- Si₂Se, substitutional Bi on the Se site in a sheet, substitution level 1/16: r2SCAN+rVV10 (remark: doubtful) ionization potential (IP) 4.79 eV
- Cd₂BeMgTe₄ in Cm, No. 8, (010) surface plane, film thickness 11.0 Å: r2SCAN meta-GGA ionization potential (IP) 5.63 eV
- LaI₃ in Cmcm, No. 63, nanosheet, 1 ML: r2SCAN+D3(BJ) ionization potential (IP) 6.31 eV
- Mn₂GeBr₆ in C2/m, No. 12, nanosheet, layer count 2: LDA+U ionization potential (IP) 6.48 eV